Computed values

At the optB86b-vdW level, Y2Pd3Pt3Si in P1, #1 (remark: doubtful: it includes the strain energy of another functional's geometry) shows a formation energy referenced to the R-3m phases of Y2Pt6Si and Y2Pd6Si of -17.32 meV per atom.